Calculated properties

Task: estimate the rSCAN result for Mn₅Co (P-62m, No. 189) (sheared by +3% between the [0001] and [11-20] axes).
Answer: density of states within about 0.2 eV of the Fermi level 1.188 states/eV per atom

Task: estimate the GAM result for LiCuAg₃Zn₄ (Imm2, No. 44) (biaxially strained by +1.5% in the (010) plane).
Answer: density of states within about 0.2 eV of the Fermi level 0.279 states/eV per atom, energy relative to the unstrained cell 3.049 meV/atom and mean in-plane stress, positive in tension 2.203 GPa

Q: What does PBEsol give for Ta5Mn4Ni (P4/mmm)?
A: The density of states within about 0.2 eV of the Fermi level is 0.579 states/eV per atom.

Q: What does PBEsol+SOC give for RuPd₃Ir₂Si₃ (Amm2, No. 38)?
A: The density of states within about 0.2 eV of the Fermi level is 0.600 states/eV per atom.

Q: What does WC give for Ta₅Cr₂ (R-3m, No. 166) (biaxially strained by -1.5% in the (0001) plane)?
A: The density of states within about 0.2 eV of the Fermi level is 1.111 states/eV per atom.

Task: estimate the HSE06 result for Mn₂RuAuSb₂ (P-4m2, No. 115) (+3% [110] uniaxial strain).
Answer: density of states within about 0.2 eV of the Fermi level 0.370 states/eV per atom, spin polarisation near the Fermi level 6.43 % and largest spin moment on one atom 4.241 μB

Task: estimate the r2SCAN result for Co₂CuAl₄ (I4/mmm, No. 139).
Answer: density of states within about 0.2 eV of the Fermi level 0.606 states/eV per atom, shear modulus (Hill average) 66.91 GPa, Young's modulus (Hill average) 169.7 GPa, elastic constant C11 218.2 GPa, elastic constant C13 89.75 GPa and elastic constant C33 165.0 GPa

Task: estimate the r2SCAN result for ScMnPt₂ (P4/mmm, No. 123) (biaxially strained by -1.2% in the (001) plane).
Answer: density of states within about 0.2 eV of the Fermi level 0.274 states/eV per atom, mean Fermi velocity 5.813 10⁵ m/s, spin polarisation near the Fermi level -55.03 % and largest spin moment on one atom 3.981 μB

Task: estimate the MN15-L result for MgNbRh₂ (Fm-3m, No. 225) (in the MgNbFe₂ lattice).
Answer: density of states within about 0.2 eV of the Fermi level 0.787 states/eV per atom and mean Fermi velocity 2.835 10⁵ m/s

Task: estimate the r2SCAN result for Pt₂Ni₃Pb₄ (P3m1, No. 156) (biaxially strained by -1.5% in the (0001) plane).
Answer: density of states within about 0.2 eV of the Fermi level 0.500 states/eV per atom, energy relative to the unstrained cell 5.663 meV/atom and mean in-plane stress, positive in tension -3.265 GPa

Task: estimate the PBEsol result for IrCu (Pm-3m, No. 221).
Answer: density of states within about 0.2 eV of the Fermi level 1.491 states/eV per atom, mean Fermi velocity 3.367 10⁵ m/s, spin polarisation near the Fermi level -1.40 %, shear modulus (Hill average) 60.68 GPa, Young's modulus (Hill average) 169.3 GPa and elastic constant C11 281.9 GPa

Q: What does rev-vdW-DF2 give for MoTaS₄ (P-6m2, No. 187) (-1.5% [0001] uniaxial strain)?
A: The density of states within about 0.2 eV of the Fermi level is 0.411 states/eV per atom.